HfTi2Ni3PdAs4 in Pm; r²SCAN; number of electrons in occupied 4d states per Pd atom: 9.2; EF-referenced center of mass of the occupied Pd 4d partial DOS: -3.87 eV; number of electrons in occupied 4s states per As atom: 1.6; EF-referenced center of mass of the occupied As 4s partial DOS: -12.27 eV; number of electrons in occupied 4p states per As atom: 3.8; EF-referenced center of mass of the occupied As 4p partial DOS: -4.44 eV
C12H17NOZn in P-1; r2SCAN+rVV10; number of electrons in occupied 2p states per C atom: 2.9; VBM-referenced center of mass of the occupied C 2p partial DOS: -5.18 eV; number of electrons in occupied 2p states per O atom: 4.8; VBM-referenced center of mass of the occupied O 2p partial DOS: -4.41 eV
RhPdP in Pnma, No. 62; r²SCAN; number of electrons in occupied 4d states per Rh atom: 8.2; EF-referenced center of mass of the occupied Rh 4d partial DOS: -3.32 eV; number of electrons in occupied 4d states per Pd atom: 9.2; EF-referenced center of mass of the occupied Pd 4d partial DOS: -3.12 eV; number of electrons in occupied 3p states per P atom: 3.4; EF-referenced center of mass of the occupied P 3p partial DOS: -5.48 eV
Sr₃InTi₂O₉ in P-3m1, No. 164; r²SCAN; number of electrons in occupied 2p states per O atom: 5.0; EF-referenced center of mass of the occupied O 2p partial DOS: -1.92 eV
Mo₆O₁₁ in P-1, No. 2; r2SCAN+U; number of electrons in occupied 4d states per Mo atom: 3.9; EF-referenced center of mass of the occupied Mo 4d partial DOS: -3.93 eV; number of electrons in occupied 2p states per O atom: 4.9; EF-referenced center of mass of the occupied O 2p partial DOS: -4.76 eV
La6Rh2N in P21/c; r²SCAN; number of electrons in occupied 5d states per La atom: 2.0; EF-referenced center of mass of the occupied La 5d partial DOS: -1.71 eV; number of electrons in occupied 4f states per La atom: 0.2; EF-referenced center of mass of the occupied La 4f partial DOS: -1.87 eV; number of electrons in occupied 4d states per Rh atom: 8.3; EF-referenced center of mass of the occupied Rh 4d partial DOS: -2.57 eV
CaBiF₅ in P2₁/c, No. 14; r²SCAN; number of electrons in occupied 6s states per Bi atom: 1.8; VBM-referenced center of mass of the occupied Bi 6s partial DOS: -6.87 eV; number of electrons in occupied 6p states per Bi atom: 1.0; VBM-referenced center of mass of the occupied Bi 6p partial DOS: -3.56 eV; number of electrons in occupied 2p states per F atom: 5.7; VBM-referenced center of mass of the occupied F 2p partial DOS: -2.23 eV
YAg₂Al₂ in P4/nmm, No. 129; r²SCAN; number of electrons in occupied 4d states per Y atom: 2.1; EF-referenced center of mass of the occupied Y 4d partial DOS: -1.92 eV; number of electrons in occupied 4d states per Ag atom: 9.7; EF-referenced center of mass of the occupied Ag 4d partial DOS: -5.69 eV; number of electrons in occupied 3p states per Al atom: 2.5; EF-referenced center of mass of the occupied Al 3p partial DOS: -2.76 eV
Tl3Np2VSe6 in C2/m; r2SCAN+rVV10; number of electrons in occupied 6s states per Tl atom: 1.9; EF-referenced center of mass of the occupied Tl 6s partial DOS: -5.18 eV; number of electrons in occupied 6p states per Tl atom: 0.9; number of electrons in occupied 6d states per Np atom: 2.1; number of electrons in occupied 5f states per Np atom: 4.1; EF-referenced center of mass of the occupied Np 5f partial DOS: -0.92 eV
Ba₂PdHfO₆ in Fm-3m, No. 225; r²SCAN; number of electrons in occupied 5p states per Ba atom: 5.9; VBM-referenced center of mass of the occupied Ba 5p partial DOS: -10.39 eV; number of electrons in occupied 4d states per Pd atom: 7.8; VBM-referenced center of mass of the occupied Pd 4d partial DOS: -3.75 eV; number of electrons in occupied 5d states per Hf atom: 1.9; VBM-referenced center of mass of the occupied Hf 5d partial DOS: -3.15 eV
CaLaPt2Ga2 in P-3m1; r²SCAN; number of electrons in occupied 5d states per La atom: 2.0; EF-referenced center of mass of the occupied La 5d partial DOS: -2.80 eV; number of electrons in occupied 4f states per La atom: 0.2; EF-referenced center of mass of the occupied La 4f partial DOS: -2.08 eV; number of electrons in occupied 5d states per Pt atom: 9.0; EF-referenced center of mass of the occupied Pt 5d partial DOS: -3.39 eV
SrGa₂SnO₆ in R-3, No. 148; r²SCAN; number of electrons in occupied 4s states per Ga atom: 0.6; VBM-referenced center of mass of the occupied Ga 4s partial DOS: -4.88 eV; number of electrons in occupied 4p states per Ga atom: 0.7; VBM-referenced center of mass of the occupied Ga 4p partial DOS: -2.78 eV; number of electrons in occupied 5s states per Sn atom: 0.6; VBM-referenced center of mass of the occupied Sn 5s partial DOS: -5.54 eV
BaSr2Zn3 in P4/mmm; r²SCAN; number of electrons in occupied 5p states per Ba atom: 6.0; EF-referenced center of mass of the occupied Ba 5p partial DOS: -14.05 eV; number of electrons in occupied 3d states per Zn atom: 10; EF-referenced center of mass of the occupied Zn 3d partial DOS: -7.20 eV
LiTl₂SnBr₅ in Cmc2₁, No. 36; r2SCAN+rVV10; number of electrons in occupied 4p states per Br atom: 5.4; VBM-referenced center of mass of the occupied Br 4p partial DOS: -2.02 eV
NbPd3Pt4 in I4/mmm; r²SCAN; number of electrons in occupied 4d states per Nb atom: 3.9; EF-referenced center of mass of the occupied Nb 4d partial DOS: -3.85 eV; number of electrons in occupied 4d states per Pd atom: 9.3; EF-referenced center of mass of the occupied Pd 4d partial DOS: -2.90 eV; number of electrons in occupied 5d states per Pt atom: 8.9; EF-referenced center of mass of the occupied Pt 5d partial DOS: -3.48 eV
CoSb₂O₆ in P321, No. 150; r2SCAN+U; number of electrons in occupied 2p states per O atom: 5.1; VBM-referenced center of mass of the occupied O 2p partial DOS: -3.58 eV
YIrC in P42/mmc; r²SCAN; number of electrons in occupied 4d states per Y atom: 1.9; EF-referenced center of mass of the occupied Y 4d partial DOS: -3.15 eV; number of electrons in occupied 5d states per Ir atom: 7.6; EF-referenced center of mass of the occupied Ir 5d partial DOS: -3.02 eV; number of electrons in occupied 2p states per C atom: 3.3; EF-referenced center of mass of the occupied C 2p partial DOS: -4.02 eV
Y₂RhSn₄ in Amm2, No. 38; r²SCAN; number of electrons in occupied 5p states per Sn atom: 2.7; EF-referenced center of mass of the occupied Sn 5p partial DOS: -2.97 eV
In₂AlF₅ in P4/mmm, No. 123; r²SCAN; number of electrons in occupied 5s states per In atom: 1.8; VBM-referenced center of mass of the occupied In 5s partial DOS: -1.33 eV; number of electrons in occupied 5p states per In atom: 0.4; VBM-referenced center of mass of the occupied In 5p partial DOS: -3.90 eV; number of electrons in occupied 3p states per Al atom: 0.6; VBM-referenced center of mass of the occupied Al 3p partial DOS: -5.58 eV
CaAu₂GaGe in P4/nmm, No. 129; r²SCAN; number of electrons in occupied 4s states per Ge atom: 1.7; EF-referenced center of mass of the occupied Ge 4s partial DOS: -8.81 eV; number of electrons in occupied 4p states per Ge atom: 3.4; EF-referenced center of mass of the occupied Ge 4p partial DOS: -3.36 eV
Ba2Ni4CuSi4 in C2/m; r²SCAN; number of electrons in occupied 3p states per Si atom: 3.3; EF-referenced center of mass of the occupied Si 3p partial DOS: -3.20 eV
Ag₂MnFe₂(PO₄)₃ in C2/c, No. 15; r2SCAN+U; number of electrons in occupied 4d states per Ag atom: 9.9; VBM-referenced center of mass of the occupied Ag 4d partial DOS: -2.04 eV; number of electrons in occupied 3d states per Mn atom: 5.2; VBM-referenced center of mass of the occupied Mn 3d partial DOS: -2.74 eV; number of electrons in occupied 3d states per Fe atom: 5.9; VBM-referenced center of mass of the occupied Fe 3d partial DOS: -5.52 eV
Sr₂HfS₄ in P2₁/m, No. 11; r2SCAN+rVV10; number of electrons in occupied 5d states per Hf atom: 2.8; number of electrons in occupied 3p states per S atom: 5.0; VBM-referenced center of mass of the occupied S 3p partial DOS: -1.67 eV
LaPd₃As₂ in C2/m, No. 12; r²SCAN; number of electrons in occupied 4s states per As atom: 1.6; EF-referenced center of mass of the occupied As 4s partial DOS: -11.71 eV; number of electrons in occupied 4p states per As atom: 3.6; EF-referenced center of mass of the occupied As 4p partial DOS: -3.94 eV